First-principles data

crystal; symmetry; theory; result
Hg19Cs5; I4/m, no. 87; r²SCAN; Hg 5d projected DOS at the Fermi level (states/eV per Hg atom) 0.003
AcPbLiS3; P2_1/m, no. 11; HSE; "computed minimum direct band gap 2.84 eV; computed fundamental gap including spin–orbit effects 2.54 eV; computed min. direct gap (incl. SOC) 2.60 eV"
BaSmCuO5B; P4bm, no. 100; r2SCAN shifted to the HSE06 gap; "n(E ⊥ c) at 589 nm 2.22; n_c(589 nm) 1.86"
TaLaON2; P2_1/c, no. 14; r²SCAN; effective mass of electrons 0.76 m_e
BaLi2GeTeS3; Cm, no. 8; r²SCAN; r2SCAN gap without SOC 1.83 eV
Ga5CuBa2; Cmcm, no. 63; r²SCAN; "barium 5p occupation number per atom 5.9; DOS-weighted average of E − E_F over occupied Ba 5p states -13.52 eV; copper 3d occupation number per atom 9.8; DOS-weighted average of E − E_F over occupied Cu 3d states -2.66 eV; gallium 4s occupation number per atom 1.2; DOS-weighted average of E − E_F over occupied Ga 4s states -5.94 eV"
AgPdLaCa; F-43m, no. 216; r²SCAN; DOS(E_F) 0.65 per eV per atom
MoNb4Se10; R3m, no. 160; HSE; magnitude of the largest Nb magnetic moment within atomic spheres 0.60 Bohr magnetons